Calculated properties

formula, symmetry, system, functional, remark, V/N [Å3/atom]
MnSi2, P4/mmm, -, LDA, -, 12.5
TaRhRu, No. 194, -, MS-PBEl, -, 15.0
ZrIr₂Zn, No. 123, -, LDA, -, 14.9
MnPtBr6, R-3, -, PBEsol, not the ground state, 25.1
Pb₆CdSe₇, No. 139, +1% equibiaxial strain in (110), HSE06, -, 29.2
TiTa₃Nb₂N₆, No. 155, -, HSE03, -, 10.3
L21 ZrPd₂Al, -, +2% equibiaxial strain in (001), SCAN, -, 16.5
Al₃BP₃Sb, No. 38, -, HSE06, -, 20.0
ordered Ge₀.₅Si₀.₅O₂, No. 82, -, r2SCAN, -, 15.3
ordered HgS₀.₂₅Te₀.₇₅, No. 156, -, PBEsol, -, 32.1
ZrV₂C, No. 63, -, PET-OMat-S (machine-learned potential), -, 12.9
ScIn₂, No. 191, -, r2SCAN, -, 22.8